DFT results

* PdTi6I (Pm-3): GGA-PBE ρ 6.36 g cm⁻³, E_compound − E_competing phases 182 meV per atom, cohesive energy 4.72 eV atom⁻¹, DOS at the Fermi level 0.98 per eV per atom
* Ca3Y5As4 (R-3m), no spin: r²SCAN ρ 3.83 g cm⁻³, cohesive energy 4.36 eV atom⁻¹, DOS at the Fermi level 0.665 per eV per atom
* NiLaH3 (Pm-3m): r²SCAN ρ 6.68 g cm⁻³, E_compound − E_competing phases 85 meV per atom, cohesive energy 3.59 eV atom⁻¹, DOS at the Fermi level 0.33 per eV per atom
* Li5S2Cl (Imm2): r²SCAN ρ 1.70 g cm⁻³, cohesive energy 3.41 eV atom⁻¹
* Na3Sm2B3O9 (Cm): r²SCAN ρ 4.62 g cm⁻³, E_compound − E_competing phases -7 meV per atom
* B2 ZnSc: r²SCAN ρ 4.96 g cm⁻³, cohesive energy 3.16 eV atom⁻¹, DOS at the Fermi level 0.75 per eV per atom
* ZrRb2SCl4 (P4/mmm): r²SCAN ρ 2.80 g cm⁻³, cohesive energy 4.07 eV atom⁻¹
* ZnSb2O4 (P42/mbc): r²SCAN ρ 5.69 g cm⁻³, E_compound − E_competing phases -8 meV per atom, cohesive energy 4.04 eV atom⁻¹
* AlTlF4 (I4/mcm): r²SCAN ρ 6.19 g cm⁻³, E_compound − E_competing phases -20 meV per atom, cohesive energy 4.79 eV atom⁻¹ [experimental value: AlTlF4 (tetragonal, P4/mmm): density 6.09 g/cm³]
* WC-type MoN: r²SCAN ρ 9.02 g cm⁻³, E_compound − E_competing phases 91 meV per atom, DOS at the Fermi level 0.53 per eV per atom [experimental value: MoN (phase not stated): density 9180 kg/m³]
* Y2RuIn (Fm-3m): r²SCAN ρ 7.16 g cm⁻³, cohesive energy 4.64 eV atom⁻¹, DOS at the Fermi level 0.524 per eV per atom
* Cd3Cs2Te4 (Ibam): r²SCAN ρ 5.21 g cm⁻³, E_compound − E_competing phases -26 meV per atom, cohesive energy 2.41 eV atom⁻¹ [experimental value: Cd3Cs2Te4 (phase not stated): density 5.54 g/cm³]
* Pt4Sr4SiP3 (R3): r²SCAN ρ 7.84 g cm⁻³, E_compound − E_competing phases 6 meV per atom, cohesive energy 4.94 eV atom⁻¹, DOS at the Fermi level 0.58 per eV per atom
* Hf2PoO6 (P-31m): r²SCAN ρ 9.13 g cm⁻³, E_compound − E_competing phases 106 meV per atom, cohesive energy 6.34 eV atom⁻¹
* SnK2Cl2F4 (I4/mmm): r²SCAN ρ 2.73 g cm⁻³, E_compound − E_competing phases -8 meV per atom, cohesive energy 3.81 eV atom⁻¹
* Cs2PoBr6 (Fm-3m): r²SCAN+rVV10 ρ 4.82 g cm⁻³, E_compound − E_competing phases -129 meV per atom, cohesive energy 2.76 eV atom⁻¹ [experimental value: density 4.75 g/cm³ (face-centered cubic)]